Calculated properties

r²SCAN+rVV10 run on C6H8Cl2CuN2(20-1) surface [C2/m], terminated by Cl over 2 H finished: outward displacement of the outermost Cl atoms relative to the slab centre = -0.03 Å
r2SCAN meta-GGA run on shandite-type Pd3Pb2Se2(01-12) surface, terminated by half a plane of PdPb2 over Se finished: outward displacement of the outermost Pd atoms relative to the slab centre = -0.30 Å, outward displacement of the outermost Pb atoms relative to the slab centre = -0.36 Å
r²SCAN+U run on Ca3Cr3(PO4)4 [P-1], (100) surface, ending in Ca over O finished: outward displacement of the outermost Ca atoms relative to the slab centre = -0.28 Å
r²SCAN+U run on Ce2NCl3(110) surface [Ibam], terminated by half a plane of Cl over Cl finished: outward displacement of the outermost Cl atoms relative to the slab centre = -0.19 Å
r²SCAN+rVV10 run on zinc-blende mercury selenide(100) surface, terminated by half a plane of Hg over Se finished: outward displacement of the outermost Hg atoms relative to the slab centre = -1.32 Å
r2SCAN meta-GGA run on ScIr3Si7(10-11) surface [R-3c], terminated by half a plane of IrSi over Si, Si, IrSi and Sc finished: outward displacement of the outermost Si atoms relative to the slab centre = 0.00 Å, outward displacement of the outermost Ir atoms relative to the slab centre = -0.42 Å
r²SCAN+U run on SrVF6 [P-1], (1-10) surface, ending in F over F and F finished: outward displacement of the outermost F atoms relative to the slab centre = -0.03 Å
r2SCAN meta-GGA run on wurtzite GaP [P63mc], (11-20) surface, ending in GaP over GaP finished: outward displacement of the outermost Ga atoms relative to the slab centre = -0.42 Å, outward displacement of the outermost P atoms relative to the slab centre = 0.16 Å
r²SCAN+U run on K3Co2F7 [C2], (311) surface, ending in KF over Co and 2 F finished: outward displacement of the outermost K atoms relative to the slab centre = -0.08 Å, outward displacement of the outermost F atoms relative to the slab centre = -0.19 Å
r2SCAN meta-GGA run on Zr5CuSn3 [P63/mcm], (0001) surface, ending in half a plane of Zr2Cu over Zr3Sn3 finished: outward displacement of the outermost Zr atoms relative to the slab centre = -0.21 Å, outward displacement of the outermost Cu atoms relative to the slab centre = -0.27 Å
r²SCAN+U run on BaCoP2O7 [P-1], (010) surface, ending in O over O and O finished: outward displacement of the outermost O atoms relative to the slab centre = -0.07 Å
r²SCAN+rVV10 run on In2Se3 (indium(III) selenide) [Cc], (010) slab, terminated by In over Se finished: outward displacement of the outermost In atoms relative to the slab centre = -1.63 Å
r2SCAN meta-GGA run on TaW8Mo3(20-1) surface [C2/m], terminated by half a plane of Ta over Mo finished: outward displacement of the outermost Ta atoms relative to the slab centre = -0.09 Å
r²SCAN+rVV10 run on Ba4AuGa(101) surface [P4/mmm], terminated by half a plane of AuGa over 2 Ba finished: outward displacement of the outermost Au atoms relative to the slab centre = -0.60 Å, outward displacement of the outermost Ga atoms relative to the slab centre = -0.68 Å
r2SCAN meta-GGA run on Os2Al3(101) surface [I4/mmm], terminated by half a plane of Al over Al and Os finished: outward displacement of the outermost Al atoms relative to the slab centre = -0.37 Å
r2SCAN meta-GGA run on brannerite-type zinc metavanadate(100) surface [C2/m], terminated by half a plane of Zn over O finished: outward displacement of the outermost Zn atoms relative to the slab centre = -0.79 Å
r2SCAN meta-GGA run on NdIrIn2(100) surface [Cmcm], terminated by NdIrIn2 over NdIrIn2 finished: outward displacement of the outermost Nd atoms relative to the slab centre = -0.16 Å, outward displacement of the outermost Ir atoms relative to the slab centre = -0.18 Å, outward displacement of the outermost In atoms relative to the slab centre = 0.08 Å
r²SCAN+U run on SrV2O(PO4)2(001) surface [Pnma], terminated by O over O and VO2P finished: outward displacement of the outermost O atoms relative to the slab centre = 0.11 Å
r2SCAN meta-GGA run on SrIrIn4(001) surface [Pmma], terminated by Sr over 2 In finished: outward displacement of the outermost Sr atoms relative to the slab centre = -0.06 Å
r2SCAN meta-GGA run on rutile vanadium dioxide(101) surface, terminated by O over V finished: outward displacement of the outermost O atoms relative to the slab centre = 0.03 Å
r2SCAN meta-GGA run on BaNiS2(110) surface [P4/nmm], terminated by half a plane of S over BaNiS finished: outward displacement of the outermost S atoms relative to the slab centre = -0.14 Å
r2SCAN meta-GGA run on La7Pd3(10-10) surface [P63mc], terminated by La over 2 La finished: outward displacement of the outermost La atoms relative to the slab centre = 0.07 Å
r²SCAN+rVV10 run on Cs6GaSb3(001) surface [P21/m], terminated by Cs over Cs and Sb finished: outward displacement of the outermost Cs atoms relative to the slab centre = 0.14 Å
r²SCAN+rVV10 run on TlAgTe(100) surface [Pnma], terminated by Tl over Ag finished: outward displacement of the outermost Tl atoms relative to the slab centre = -0.39 Å
r²SCAN+rVV10 run on Ba4CaS5(10-110) surface [R-3m], terminated by Ba4CaS5 over Ba4CaS5 finished: outward displacement of the outermost Ba atoms relative to the slab centre = 0.01 Å, outward displacement of the outermost Ca atoms relative to the slab centre = -0.30 Å
r2SCAN meta-GGA run on SrPtGe(100) surface [P213], terminated by Ge over Sr finished: outward displacement of the outermost Ge atoms relative to the slab centre = 0.04 Å
r2SCAN meta-GGA run on ZrNb2C3(001) surface [Immm], terminated by half a plane of ZrC over NbC finished: outward displacement of the outermost C atoms relative to the slab centre = -0.21 Å, outward displacement of the outermost Zr atoms relative to the slab centre = -0.17 Å
r²SCAN+rVV10 run on Sc3Sb2Te(010) surface [Immm], terminated by Sc3Sb2Te over Sc3Sb2Te finished: outward displacement of the outermost Sb atoms relative to the slab centre = 0.14 Å, outward displacement of the outermost Sc atoms relative to the slab centre = -0.17 Å, outward displacement of the outermost Te atoms relative to the slab centre = 0.18 Å
r²SCAN+rVV10 run on HgGeS(012) surface [Pmmn], terminated by S over Hg finished: outward displacement of the outermost S atoms relative to the slab centre = 0.25 Å
r²SCAN+U run on α-iron(II) sulfate(001) surface, terminated by half a plane of Fe over O finished: outward displacement of the outermost Fe atoms relative to the slab centre = -0.38 Å
r²SCAN+rVV10 run on ThTe (thorium monotelluride) [Pm-3m], (111) slab, terminated by half a plane of Te over Th finished: outward displacement of the outermost Te atoms relative to the slab centre = -0.02 Å
r2SCAN meta-GGA run on Ti2CrRh [P4/mmm], (110) surface, ending in Ti2CrRh over Ti2CrRh finished: outward displacement of the outermost Ti atoms relative to the slab centre = 0.04 Å, outward displacement of the outermost Cr atoms relative to the slab centre = -0.04 Å, outward displacement of the outermost Rh atoms relative to the slab centre = -0.15 Å